DFT results

Within rev-vdW-DF2, an ordered monolayer of the alcohol C10H5F17O (R-OH → RO* + H*, R = 1H,1H,2H,2H-perfluorodecyl, H* on a surface anion) on bare m-ZrO2(-111) surface (coverage 3.38 molecules nm⁻², 3 per surface cell) (remark: protons moved, so the layer isn't quite the equation's product) is found to have a tail gauche bond count of 0 per cell, an average number of bonds to the surface of 1.33 per molecule and a mean d(O_mol–Zr_surf) of 2.28 Å.

Within rev-vdW-DF2, an ordered monolayer of the phosphonic acid C6H6F9O3P (R-PO(OH)2 → RPO3H* + ½ H2, R = 1H,1H,2H,2H-perfluorohexyl) on bare RuAl(110) (2.66 molecules per nm², 1 per cell) (remark: r2SCAN+rVV10's magnetism here may be an artefact) is found to have a tail gauche bond count of 0 per cell, an average number of bonds to the surface of 2 per molecule and a mean d(O_mol–Al_surf) of 1.90 Å.